Calculated properties

## W(110) surface with θ_O = 0.5 ML in threefold hollow sites and (2×1) order, recoil ejection of O from the surface, kicked atom O, the highest in the slab, with 3 O-W bonds to the surface, launched at 25° to the outward surface normal, azimuth random among open directions, cell area 1.13 nm², 0 K
DFT (r2SCAN) results
pre-kick mean O-W bond length to the surface: 2.05 Å
net Bader charge of the kicked oxygen atom prior to recoil: -1.04 e
mean Bader charge ⟨q_W⟩ of its bonding partners before the recoil: 0.51 e